Simulation summary

Compound	Space group	Method	Theoretical minimum direct band gap [eV]	Hole effective mass m_h* harmonically averaged over directions [m₀]
Li2GeCl4	I4/mmm	HSE	1.957	0.185
MgCdZn4Se6	P3m1, No. 156	HSE	1.988	0.453